First-principles data

The etch step (*O)3SiF + H2O(g) + H2O(g) → (*O)2SiF(OH) + *OH + H2O(g) (H2O breaking the Si-O back bond, with a second H2O as the proton's relay) on α-cristobalite SiO2 cut along the (101) plane and hydroxylated to 4.9 Q³ Si–OH groups per nm² (1.63 nm² cell) was studied in r2SCAN+rVV10 (remark: this method missed its lab check on barriers), where its activation barrier (from the adsorbed state) equals 1.35 eV, its transition-state energy (relative to the separated reactants) equals 0.10 eV and its reverse barrier (from the adsorbed products) equals 0.33 eV.
Within HSE06-D3(BJ)//r2SCAN+rVV10, the etch step (*O)(*Si)(*SiH)SiF + HF(g) → (*O)(*SiH)SiF2 + *SiH (HF breaking the Si-Si back bond; O inserted in one of its back bonds) on Si(100)(2×1)-H, one H atop each dimer atom (1.18 nm² cell) (remark: r2SCAN+rVV10 missed its lab check on barriers) is found to have an activation barrier (from the adsorbed state) of 1.73 eV, a transition-state energy (relative to the separated reactants) of 1.38 eV and a reverse barrier of 2.69 eV.